r²SCAN predicts that Sc3ZrN (space group C2/m, monoclinic) has a ρ_calc of 4.18 g/cm^3, an energy relative to competing phases of 30 meV atom⁻¹, an E_coh per atom of 5.37 eV per atom and a DOS at EF of 0.60 per eV per atom.